In2Sb2SeS (Pm) by vdW-DF-C09 (remark: doubtful: it includes the strain energy of another functional's geometry) → mixing energy relative to InSbSe and InSbS in the Pm structure -1.653 meV per atom